Simulation summary

According to optB88-vdW//rev-vdW-DF2, RuCl₂(CO)₂(a) → RuCl₂(CO)(a) + CO(a) on nitrogen-precovered ruthenium (0001) at 5.9 N nm⁻² (1.02 nm² surface supercell) (remark: this method puts whole depositions too far uphill; the layer rearranges into a higher form than its reference, and a lower one may exist) has a reaction energy with each species adsorbed separately of -0.12 eV.